1. RhCa<sub>2</sub>SbO<sub>6</sub> [P2<sub>1</sub>/c], at a temperature of 600 K: r2SCAN frequency at which the normalised accumulated lattice thermal conductivity reaches 50% 83 cm^-1, frequency at which the normalised accumulated lattice thermal conductivity reaches 90% 302 cm^-1
2. YRbS<sub>4</sub> [P4/nbm], at a temperature of 300 K: r2SCAN frequency at which the normalised accumulated lattice thermal conductivity reaches 50% 57 cm^-1, frequency at which the normalised accumulated lattice thermal conductivity reaches 90% 158 cm^-1